Simulation summary

crystal; case; theory; remark; result
B in place of one Rh atom 0.5 Å below the Si-terminated MnP-type RhSi(011) surface; axes b < a < c, B relaxes off the site; BEEF-vdW on rescaled rev-vdW-DF2 geometries; the same calculation in rev-vdW-DF2 missed its lab check on pure metals; "substitution energy (B taken from gaseous BH3 minus 3/2 H2, Rh returned to solid Rh) 2.02 eV; segregation energy (from the like site 3.3 Å deep, negative if this site is favored) -0.64 eV"
Ru substituting for one Zr atom at a depth of 4.6 Å in Si-terminated ZrSi₂(021); axes c < a < b; r2SCAN+rVV10 on rescaled rev-vdW-DF2 geometries; the same calculation in rev-vdW-DF2 missed its lab check on pure metals; substitution energy (Ru taken from solid Ru, Zr returned to solid Zr) 2.86 eV
substitutional F at a lattice site 2.0 Å below the ferromagnetic Ni(111) surface; -; RPBE on rescaled rev-vdW-DF2 geometries; the same calculation in rev-vdW-DF2 missed its lab check on pure metals; "substitution energy (F taken from gaseous HF minus ½ H2, Ni returned to ferromagnetic solid Ni) 3.13 eV; segregation energy (from the like site 4.0 Å deep, negative if this site is favored) -0.14 eV"
B in place of one Co atom 4.3 Å below the Co/Si-terminated CoSi(100) surface; B relaxes off the site; RPBE on rescaled rev-vdW-DF2 geometries; "the same calculation in rev-vdW-DF2 missed its lab check on pure metals; the clean slab may be magnetic"; substitution energy (B taken from gaseous BH3 minus 3/2 H2, Co returned to ferromagnetic solid Co) 2.44 eV
single zinc atom substituted into the iridium lattice 4.4 Å beneath the (111) face; -; rev-vdW-DF2; this method missed its lab check on pure metals; substitution energy (Zn taken from solid Zn, Ir returned to solid Ir) 0.19 eV
substitutional W at the Al site 2.1 Å below the Al/Co-terminated CoAl(110) surface; -; r2SCAN+rVV10 on rescaled rev-vdW-DF2 geometries; "the same calculation in rev-vdW-DF2 missed its lab check on pure metals; the slab may have a lower magnetic state"; "substitution energy (W taken from solid W, Al returned to solid Al) 1.20 eV; segregation energy (from the like site 4.1 Å deep, negative if this site is favored) -0.66 eV"
Al/Ru-terminated RuAl(110) with one outermost Al atom replaced by N; N moves off-site on relaxation; BEEF-vdW on rescaled rev-vdW-DF2 geometries; "the same calculation in rev-vdW-DF2 missed its lab check on pure metals; metastable, as the impurity lies lower away from the site"; "substitution energy (N taken from gaseous NH3 minus 3/2 H2, Al returned to solid Al) 3.26 eV; segregation energy (from the like site 4.2 Å deep, negative if this site is favored) -1.47 eV"
Mo substituting for one Nb atom at a depth of 0.7 Å in Si-terminated NbSi₂(10-12); -; rev-vdW-DF2; this method missed its lab check on pure metals; "substitution energy (Mo taken from solid Mo, Nb returned to solid Nb) 0.15 eV; segregation energy (from the like site 4.1 Å deep, negative if this site is favored) -0.19 eV"